a single Ag adatom on W(110) under 1.5% of biaxial compression was studied in r2SCAN+rVV10, where its distance to the nearest W atom (at its lowest site) equals 2.73 Å, its height above the clean surface's outermost atom (at its lowest site) equals 2.21 Å, its Bader charge (at its lowest site) equals -0.17 e and its magnitude of its Hirshfeld spin moment (at its lowest site) equals 0.00 μB.
Within r2SCAN, a primary Sb recoil in Sb2Te3 (tetradymite structure, primary knock-on atom coordinated by 6 Te, 140-atom simulation cell at 0 K with the r2SCAN+rVV10 lattice, recoil roughly antiparallel to one bond (about 3° off), 3° from the nearest bond direction, 127° from [0001], straight-line path passing 0.2 Å from the Te atom 3.2 Å ahead, single 22.6 eV recoil event) (remark: not checked against measurements) is found to have a potential energy over the perfect crystal's (at the trajectory's highest frame) of 12.92 eV.
An O atom (bonded to 2 Ga and 1 Zn; 2.87 Å from the defect) at an O vacancy with one H 3.4 Å away (charge +1; as H on metal; the missing O was bonded to 2 Ga and 1 Zn; the metals nearest to the vacant site are Ga at 1.7 Å, Ga at 2.0 Å, Zn at 2.1 Å, Ga at 3.3 Å and Zn at 3.4 Å) in gallium zinc oxide (amorphous, 2 Ga per 1 Zn) was studied in r2SCAN (remark: not checked against measurements; a learned potential made the glass; without the cell's charged background, about 0.2 eV higher per unit of positive charge; with the core hole its sign may differ), where its initial-state O 1s binding-energy shift (relative to its element's mean in the defect-free film) equals -0.20 eV and its initial-state O 1s binding-energy shift (relative to the same atom without the defect) equals -0.30 eV.
Within ωB97X-D3(BJ), gaseous CrCpF (name: (cyclopentadienyl)fluorochromium) is found to have a Hirshfeld charge on the Cr atom of 0.58 e, a Hirshfeld charge on the cyclopentadienyl ligand of -0.18 e, a Hirshfeld charge on the F atom of -0.39 e, a Hirshfeld spin population on the Cr atom of 3.72, a Hirshfeld spin population on the cyclopentadienyl ligand of 0.20 and a Hirshfeld spin population on the F atom of 0.08.
Within r2SCAN, ZrO2 in P2_1/c (shear along [00-1] on (110) with the remaining stresses relaxed, baddeleyite cell with a < b < c and β = 99°) is found to have a volume change (at 11.4% shear strain) of 1.6 %, a volume change (at 11.8% shear strain) of 1.8 % and a volume change (at 12.2% shear strain) of 2.3 %.
Within optB88-vdW//rev-vdW-DF2, IrCl(CO)3 on CH3-precovered Ir(111) (5.8 CH3/nm²) (in-plane cell area 1.03 nm²) (remark: the same calculation in rev-vdW-DF2 missed its lab check on clean surfaces; an adsorbed state may be short-lived; it may split as it lands) is found to have a change in adsorption energy from the clean surface (positive if weaker) of 1.06 eV.
Within TASK, interstitial carbon close to the interface of Al2O3 with the (0001) face of 4H-SiC (Al2O3/4H-SiC(0001) Si-face interface 1, 3.1 Å into the amorphous Al2O3, neighbours 1 Al, 2 O at q = +2 and 4 Al at q = -4) (remark: one site in one model; includes a wider rearrangement of the stack; its depth differs with its charge; the same calculation in HSE06 missed its lab check) is found to have an effective correlation energy U (charge -1) of 0.07 eV.
Within r2SCAN with half a core hole, an O atom (neighbours Zn at 1.92 Å (which has 4 O), Zn at 2.00 Å (4 O), In at 2.21 Å (5 O), In at 2.23 Å (6 O)) in amorphous InGaZnO4 of low density (5.24 g/cm³) (defect-free, quenched sample 5, 1 eV broadening, energy scale calibrated to ZnO's measured peak) (remark: not checked against measurements; a learned potential made the glass) is found to have a peak cross-section of the O K-edge absorption (1st of 2 peaks) of 1.07 Mb and a peak cross-section of the O K-edge absorption (2nd of 2 peaks) of 0.94 Mb.
Tantalum interstitial migration in TiSi2 in Fddd (a is the shortest and c the longest lattice vector) was studied in r2SCAN (remark: not checked against measurements), where its energy of the true interstitial above the lowest form, where it takes a host atom's site equals 0.51 eV.
The reaction Al* + 3 F* + 3 H2O(g) → Al vacancy + Al(OH)3(g) + 3 HF(g) at a top Al atom (originally bonded to 3 F and 3 O) on fluorinated α-Al2O3(0001), with 10.2 F per nm² (in a rebuilt form of the surface, 1.37 nm² cell) was studied in HSE06-D3(BJ)//r2SCAN+rVV10 (remark: r2SCAN+rVV10 missed its lab check on which materials etch; the surface has many rebuilt forms, and lower ones may exist), where its overall reaction energy per atom removed equals 5.94 eV.
Cobalt at the hafnium position (Co(Hf)) in HfZrO4 in Pc (polar orthorhombic phase, Hf and Zr in alternate (001) planes, charge -2, spin 3/2, about C1 symmetry, nucleus: O with 1 Zr at 2.05 Å, 1 Hf at 2.07 Å and 1 Co at 2.08 Å, 2.08 Å from the atom with the most spin) was studied in r2SCAN on HSE06 geometries, where its quadrupole coupling eQVzz/h of ¹⁷O equals 1.70 MHz and its net spin on the atom (in its Voronoi cell) equals 0.042 electrons.
Within LDA on r2SCAN+rVV10 geometries, a freestanding (010)-oriented HfO2 thin film 6 cation layers thick, cut from the ferroelectric orthorhombic Pca2_1 phase (polar axis along c, 2×1 cell, no passivation, 2 Hf replaced by La with 1 vacant O site(s) per 53 Å² cell, dopants in the middle layers) (remark: not checked against measurements; includes the doped film's leaving its phase; its sign can depend on which middle layer the dopants took) is found to have a change on doping in the vacuum-level step (face with the higher vacuum level before doping minus face with the lower vacuum level before doping) of -1.57 eV.